- stannite Cu2BeSnS4: r2SCAN meta-GGA RMS displacement per Cartesian direction of Be atoms at 0 K 7.0 pm, RMS displacement per Cartesian direction of Be atoms at 300 K 9.8 pm, RMS displacement per Cartesian direction of S atoms at 0 K 4.9 pm, RMS displacement per Cartesian direction of S atoms at 300 K 8.8 pm, RMS displacement per Cartesian direction of Cu atoms at 0 K 5.2 pm, RMS displacement per Cartesian direction of Cu atoms at 300 K 11.7 pm
- Y2Ru (I4/mcm): r2SCAN meta-GGA superconducting gap Δ 0.019 meV, superconducting London penetration depth 70 nm, SC coherence length (ξ) 3400 nm, electronic heat capacity coefficient renormalised by electron-phonon coupling 5.5 mJ/(K² mol of formula units), total DOS at the Fermi level (both spins) 0.56 per eV per atom, plasma frequency 3.3 eV